Simulation summary

* AlHf$_{2}$C MAX phase (P6$_{3}$/mmc, No. 194): r2SCAN+D3(BJ) near-Fermi-level density of states (DOS, window half-width ≈ 0.2 eV) 0.285 states/eV per atom
* BiIn2SbTe6, neutral Te vacancy (site 5 of 6) in a sheet, 20-atom cell: HSE calculated width of the largest electronic gap close to E$_{F}$ 0.621 eV, calculated E$_{LUMO}$ − E$_{HOMO}$ 0.621 eV
* (110) GaInLa$_{2}$ surface (Fm$\bar{3}$m, No. 225), 13.5 Å film: HSE (remark: doubtful: it includes the strain energy of another functional's geometry) specific surface energy 0.90 J m⁻²
* ZnCdO$_{2}$ (P$\bar{4}$m2, No. 115), Hg at the Zn position, 1 in 8: PBEsol+D3(BJ) calculated E$_{LUMO}$ − E$_{HOMO}$ 0.000 eV